Simulation summary

With GGA-PBEsol, we obtain for the neutral point defect N_{i} in Pd4LaP2 (space group P4_2/mnm) (28-atom simulation cell) a density of states within about 0.4 eV of the Fermi level of 0.543 states/eV per atom.
With PET-MAD-S 1.6 (machine-learned potential), we obtain for MgRaPH (space group P3m1) a volume of 23.6 Å³ per atom.
Calculations on the (001) surface of Na5InS4 (space group P21/m) (15.6 Å film) with GGA-PBEsol yield an electron affinity of 2.00 eV.
Calculations on the point defect S_{I} in a sheet of SrHI (1/8 substitution) with HISS yield a computed widest gap near the Fermi level of 3.077 eV, a computed gap between filled and empty levels of 2.306 eV, a net spin moment of the cell of 1 μB and a largest spin moment on one atom of 0.787 μB.
Calculations on ordered SnMoS3.5Te0.5 (space group Cm) with optB88-vdW yield a density of states within about 0.4 eV of the Fermi level of 0.435 states/eV per atom.
With HSE, we obtain for Al4CoRh2Ir (space group R-3m) a density of states within about 0.2 eV of the Fermi level of 0.215 states/eV per atom.
Calculations on Pt8Nb (space group I4/mmm) with SevenNet-l3i5 (machine-learned potential) yield a volume of 15.9 Å³ per atom.
With r²SCAN+rVV10, we obtain for the point defect Sn_{In} (next to 3 Co and 3 Cu) in In3CuCo (space group P3m1) (1/18 substitution) a density of states within about 0.4 eV of the Fermi level of 0.381 states/eV per atom.
Calculations on a sheet of PtSSe (space group Cm) (1 layer) with r²SCAN (remark: doubtful) yield an ionization potential of 6.62 eV.
With optPBE-vdW, we obtain for a (11-20)-oriented surface of PdBaP (space group P-6m2) (film 6.2 angstroms in thickness) a work function of 3.14 eV.
Calculations on a (100)-oriented surface of Co2Ge3O8 (space group C2/m) (film 14.3 angstroms in thickness) with HSE yield a surface energy of 0.58 J/m².
With r²SCAN, we obtain for a (010)-oriented surface of TiNi (space group Pnma) (film 6.1 angstroms in thickness) a work function of 4.35 eV.
Calculations on a (10-10)-oriented surface of Zn2Au2MgBa (space group P-3m1) (film 15.6 angstroms in thickness) with GGA-PBEsol yield a work function of 3.91 eV.
Calculations on the point defect Sn_{Ga} in ordered Ga0.25Al0.75P0.5As0.5 (space group Cmm2) (1/4 substitution) with r²SCAN yield a substitution energy of 1.84 eV.
With LDA, we obtain for the (0001) surface of rhombohedral Ni3Se2 (space group R32) (14.2 Å film) (remark: doubtful: it includes the strain energy of another functional's geometry) a surface energy of 1.63 J/m².
With r²SCAN+rVV10, we obtain for a neutral B interstitial in SrCo2N2 (space group I4/mcm) (30-atom cell, from the pure elements) a formation energy of 1.03 eV.
Calculations on the point defect Pb_{Sn} in SnC2O4 (space group C2/c) (1/6 substitution) with r²SCAN+rVV10 (remark: doubtful) yield a lattice constant c of 8.090 Å.
Calculations on AgMg3Ba4 (space group P4/mmm) with TM yield a density of states within about 0.4 eV of the Fermi level of 1.003 states/eV per atom.
Calculations on Cl substituting for S (next to 2 Hf and 1 Zr) in a sheet of HfZrTiS6 (5.56% Cl) with TM (remark: doubtful) yield a net spin moment of the cell of 0.010 μB and a largest spin moment on one atom of 0.077 μB.
Calculations on a (001)-oriented surface of scheelite VHoO4 (film 5.5 angstroms in thickness) with r²SCAN yield a net magnetic moment of 0.67 μB per atom.
Calculations on the neutral point defect Vac_{Ca} in La3CaTe4 (space group Cmmm) (32-atom supercell, referenced to the pure elements) with GGA-PBEsol yield a formation energy of 1.75 eV.
Calculations on ordered Ga0.5Al0.5As0.25Sb0.75 (space group Cm) with PET-OMAD-S (machine-learned potential) yield a volume of 27.4 Å³ per atom.
Calculations on the neutral point defect O_{i} in V5B2Ge (space group I4/mcm) (32-atom simulation cell) with HSE yield a density of states within about 0.4 eV of the Fermi level of 0.300 states/eV per atom.
Calculations on a (110)-oriented surface of MnP-type VS (film 4.1 angstroms in thickness) with HSE (remark: doubtful: it includes the strain energy of another functional's geometry) yield a surface energy of 1.09 J/m².
Calculations on a (001)-oriented surface of Pd5V4 (space group I4/mmm) (film 7.4 angstroms in thickness) with MVS yield a density of states within about 0.2 eV of the Fermi level of 0.904 states/eV per atom.
With r²SCAN+rVV10, we obtain for the point defect Fe_{Al} (site 2 of 3) in ordered In0.625Al0.375As (space group Cm) (1/6 substitution) (remark: doubtful: it includes the strain energy of another functional's geometry) a substitution energy of 2.00 eV.
With HSE, we obtain for AgBa2Si (space group R3m) a density of states within about 0.2 eV of the Fermi level of 0.437 states/eV per atom and a mean Fermi velocity of 3.545 10⁵ m/s.
With N12-SX, we obtain for a (010)-oriented surface of LiCNS (space group Pnma) (film 5.4 angstroms in thickness) (remark: doubtful: the cells may differ in a second way, such as a distortion that only some of them made, so their differences needn't come from the stated change) an electron affinity of 2.09 eV.
With vdW-DF-cx, we obtain for BiCuCa (space group P4/nmm) a density of states within about 0.2 eV of the Fermi level of 0.148 states/eV per atom.
Calculations on NiPtFeMo (space group I-4m2) with r²SCAN (remark: doubtful) yield a volume of 13.2 Å³ per atom.
With HSE12, we obtain for a (010)-oriented surface of Al3BNP3 (space group Cm) (film 8.7 angstroms in thickness) a computed smallest direct gap of 1.766 eV.
Calculations on the neutral point defect Vac_{Mg} (next to 6 Mg, 4 Sc and 2 Zr) in Zr2ScMg3 (space group C2/m) (36-atom supercell, referenced to the pure elements) with HSE (remark: doubtful: it includes the strain energy of another functional's geometry) yield a formation energy of 1.69 eV.